At the HSE level, LiGeNO (#59) shows a lowest optical phonon at the zone centre (negative if imaginary) of 188.2 cm⁻¹.

According to r2SCAN+D3(BJ), Zr3S5Se (#8) has a lowest optical phonon at the zone centre (negative if imaginary) of 61.29 cm⁻¹.